{"compound": "GaAlNP", "space_group": "P3m1", "method": "MS-B86bl", "formation energy [eV/atom]": -0.33}
{"compound": "Na2KPS4", "space_group": "I-42m", "method": "r²SCAN", "lowest optical phonon at the zone centre (negative if imaginary) [cm⁻¹]": 70.51, "mean electronic relative permittivity": 3.394, "long-wavelength refractive index (mean over directions)": 1.842, "birefringence (extraordinary less ordinary index)": 0.000}